Simulation summary

rev-vdW-DF2 predicts that MoOCl4* → MoOCl3* + Cl* on Mo(110) precovered with 23.2 B/nm² (periodic surface cell of 1.12 square nanometres) has a Mo-Cl distance in the transition state (breaking bond) of 3.06 Å, a magnitude of the transition state's imaginary frequency (rigid slab) of 49 cm-1, a net Bader charge on the adsorbate in the transition state of -1.15 e and a zero-point correction to the forward barrier of -0.01 eV.